Q: What does r2SCAN ΔSCF on r2SCAN+rVV10 geometries give for an O atom (bonded to P, and to Zr of the surface) of intact adsorbed BuPO3H2 on hydroxylated (-111) surface of monoclinic ZrO2 with 4.5 bridging OH groups per nm² (coverage 0.75 per nm²) (remark: its lab check passed, but had no case like this; at best metastable, as a reacted form is lower)?
A: The binding energy E_b of the oxygen 1s level with respect to the vacuum level of the surface without adsorbates (calibrated to one measured line) is 535.98 eV, the ΔE_B(O 1s) relative to the substrate line is 1.32 eV, the O 1s XPS shift due to initial-state effects, measured from the substrate's own peak is 0.15 eV and the final-state relaxation term in BE(O 1s) − BE(substrate O 1s) is 1.17 eV.

Task: estimate the DD-PBE0 result for hydrogen interstitial defect in amorphous In-Sn-Zn oxide of metal composition In:Sn:Zn = 4:1:1 (150-atom sample no. 6) (remark: a learned potential made the glass; the activation energy is too high, to judge by measurements on In-Ga-Zn oxides).
Answer: long-range migration barrier from the lowest-energy site, charge state +1 1.59 eV

Q: What does LAK on r2SCAN geometries give for an In atom (bonded to 5 O; to 6 O without the defect; 3.84 Å from the defect) at interstitial H (charge -1; as a hydroxyl; nearest metals In at 2.6 Å, Ga at 2.6 Å, In at 2.6 Å, In at 2.6 Å and Ga at 2.9 Å) in amorphous In-Ga-Zn oxide (In:Ga:Zn = 3:2:1) (remark: such values missed their lab check, which had only other elements; a learned potential made the glass; it may ionize in a larger cell; metals trap two of the electrons, and in HSE06 such forms are almost never as stable as charge +1)?
A: The C_Q(¹¹⁵In) is 274 MHz.

Q: What does HSE06-D3(BJ)//r2SCAN+rVV10 with a CCSD(T) cluster correction give for the etch step (*O)3Si(SH) + HF(g) + H2O(g) → (*O)2SiF(SH) + *OH + H2O(g) (HF breaking the Si-O back bond, with H2O as the proton's relay) on α-cristobalite SiO2(101) surface with 4.9 single silanols/nm² (1.63 nm² cell) (remark: r2SCAN+rVV10 missed its lab check on barriers)?
A: The backward barrier from the surface-bound products is 0.27 eV.

Q: What does rev-vdW-DF2//r2SCAN+rVV10 give for the reaction HBr(g) → Br(surface) + 1/2 H2(g) on Ir(100) slab, initially bare, with Br surface coverage of 6.8 atoms per square nanometre (1.18 nm² cell) (remark: r2SCAN+rVV10 missed its lab check)?
A: The mean ΔE_rxn from zero up to this coverage is -1.51 eV.

Q: What does LC-ωPBE-D3(BJ)/SMD//B3LYP-D4 give for the aqueous cleavage of the Si-O bond of Si(SiH3)3-OH (a cluster model of silicon) by acid hydrolysis with H3O⁺ (3 further explicit waters, etchant at 1 mol/L, an alternative to the lowest path found, direct path with no adduct) (remark: this method missed its lab check; probably too high, as the hydronium must stay beside the bond)?
A: The Δ‡G at 25 °C (greatest increase from the reactants or any preceding local minimum) is 74.5 kJ/mol.

Q: What does HSE06 ΔSCF on r2SCAN+rVV10 geometries give for an F atom (in F5W; bonded to W; F-W 1.86 Å) of reacted WF6 (split into F5W (on Ga and O) and F (on Ga)) on bare β-Ga2O3(010) (coverage 0.73 per nm²) (remark: not checked against measurements; the surface is metastable, as it has a lower form; other products may be lower; less sure, as electrons probably drifted into a level that the hole pulls down)?
A: The F 1s binding energy shift relative to F bonded to W in gas-phase WF6 is -2.76 eV.

Q: What does PBE0-D3(BJ) on r2SCAN+rVV10 geometries give for the reaction Si-H + H2 → Si-H + H2 of one molecule with one Si-H bond in Si-rich hydrogenated amorphous silicon nitride (a-SiN:H, 13 at.% H, Si52N56H16 supercell) (at one 1.5 Å bond picked for a low transition state, with the attacked Si bonded to 1 H, 1 N and 2 Si, and the leaving H to 1 Si) (remark: barely checked against measurements; the glass is a bond-switching model; probably about 0.2 eV too low, to judge by coupled cluster on molecules; a higher saddle may lie on the way)?
A: The saddle-point energy (isolated molecule + pristine glass taken as zero) is 2.23 eV and the activation energy relative to the molecule's lowest-energy state next to the bond is 1.03 eV.

Task: estimate the RPBE on r2SCAN geometries result for Ni diffusion via vacancies in CoSi2 (space group Fm-3m, cubic) (starting from Ni on Si's site and a vacancy of Si, whose lowest pair has Ni moved to Co's site, rich limits set by the pure elements or spontaneous vacancies, ignoring other compounds) (remark: the same calculation in r2SCAN missed its lab check; an upper bound; a lower path may be missing; diffusion in real samples may be far faster).
Answer: E_a for diffusion, equilibrium c_v, Co-rich 2.66 eV and E_a for diffusion, equilibrium c_v, Si-rich 3.28 eV

Task: estimate the LAK ΔSCF on r2SCAN geometries result for a Zn atom (neighbours O at 1.96, 1.96 and 2.03 Å; H at 1.62 Å; nearest metal In at 2.80 Å; 1.62 Å from the defect) at an O vacancy holding one H (charge -1; as H on metal; the missing O was bonded to 2 In and 2 Zn; nearest metals In at 1.9 Å, Zn at 2.1 Å, Zn at 2.1 Å, In at 2.2 Å and Zn at 3.5 Å) in amorphous indium zinc oxide with an atomic In:Zn ratio of 1:2 (remark: not checked against measurements; a learned potential made the glass; it may ionize in a larger cell; metals trap two of the electrons, and in HSE06 such forms are almost never as stable as charge +1; without the cell's charged background, about 0.2 eV higher per unit of positive charge).
Answer: Zn 2p core-level shift (CLS) from the mean Zn binding energy in the pristine film -0.03 eV

Task: estimate the HSE06 ΔSCF on r2SCAN geometries result for the (Sb_Ge–As_Ge) defect complex in Ge-I (at the measured lattice, charge 0, atom: As with 5 Ge at 2.43 to 3.14 Å, part of the defect) (remark: such values missed their lab check; one k-point can split like atoms by about 0.3 eV).
Answer: As 3d core-level binding energy shift relative to substitutional As on the Ge site in charge state +1 -1.25 eV

Q: What does r2SCAN with half a core hole give for an O atom (of a hydroxyl; neighbours Ga at 1.93 Å (which has 5 O), Zn at 2.02 Å (5 O), Zn at 2.14 Å (4 O); H at 0.983 Å; 0.98 Å from the defect) at interstitial H (charge +1; as a hydroxyl; nearest metals Zn at 2.3 Å, Ga at 2.6 Å, Ga at 2.6 Å, Zn at 2.6 Å and Zn at 2.7 Å) in amorphous gallium zinc oxide with an atomic Ga:Zn ratio of 1:1 (remark: such values missed their lab check; a learned potential made the glass)?
A: The chemical shift of the O K absorption edge onset vs. the same atom with the defect absent is 1.93 eV and the E_centroid(with defect) − E_centroid(without defect) for the same atom's O K-edge absorption is 1.41 eV.

Q: What does PBEsol (partly with r2SCAN force constants) + T-matrix give for B on O's site in wurtzite BeO (space group P63mc) (charge -3) (remark: not checked against measurements; the defect's scattering is probably a little low; a charged defect's resonance can depend on the cell's size)?
A: The lowest frequency of resonant phonon scattering, identified from phase shifts, sharp or broad is 7.8 THz.

Q: What does r2SCAN with semicore states give for the 12 Zn atoms in amorphous mixed oxide of indium, gallium and zinc in the atomic proportions 1:4:1 (defect-free, quenched sample 6) (remark: such values missed their lab check; a learned potential made the glass)?
A: The mean abs(C_Q) of Zn-67 over all sites is 23.5 MHz, the average magnitude of C_Q(⁶⁷Zn) for the 9 Zn atoms bonded to 4 O is 25.8 MHz and the average magnitude of C_Q(⁶⁷Zn) for the 3 Zn atoms bonded to 5 O is 16.6 MHz.

Q: What does B3LYP-D4/C-PCM give for the aqueous cleavage of the Si-O bond of Si(OSiH3)(OH)2-OSiH3 (a cluster model of SiO2) by water (1 further explicit water, in pure water, associative path) (remark: this method missed its lab check)?
A: The Gibbs free energy increase at 25 °C between the two points that define the ωB97M-V barrier is 121.8 kJ/mol.

Q: What does B3LYP-D4/C-PCM give for the second transition state in the aqueous cleavage of the Ti-O bond of Ti(OH)F2-OTi(OH)3 (a cluster model of TiO2) by HF with H3O⁺ (3 further explicit waters, etchant at 1 mol/L, its parts already together, a path on which the metal first binds the new group; at this point: 2 H transfers)?
A: The Ti–O distance to the leaving group is 1.958 angstrom and the magnitude of the imaginary vibrational frequency is 726 cm-1.